the reaction Ir(Me-amd)(CO)2* → Ir(Me-amd)(CO)* + CO* on Ir(111), Me-amd: N,N'-dimethylacetamidinate / harmonic transition-state theory on optB88-vdW//rev-vdW-DF2 (remark: the same calculation in rev-vdW-DF2 missed its lab check on barriers) / log10 of the forward rate constant in s⁻¹ at 200 °C: 8.1 / log10 of the forward rate constant in s⁻¹ at 300 °C: 8.3 / log10 of the forward rate constant in s⁻¹ at 400 °C: 8.4 / log10 of the reverse rate constant in s⁻¹ at 300 °C, per site at unit coverages: 7.2 / log₁₀ of the surface reaction probability per collision from the gas phase at 300 °C: 0.0